compound & symmetry & functional & density of electronic states g(E) within roughly 0.2 eV on either side of the Fermi level [states/eV per atom] & Hill shear modulus [GPa] & Hill Young's modulus E$_{H}$ [GPa] & elastic tensor component C$_{11}$ [GPa] & elastic tensor component C$_{12}$ [GPa] & elastic tensor component C$_{44}$ [GPa] \\
\hline
Sc$_{3}$AlO & Pm$\bar{3}$m & GGA-PBEsol & 0.636 & 71.09 & 175.6 & 202.4 & 64.55 & 72.56 \\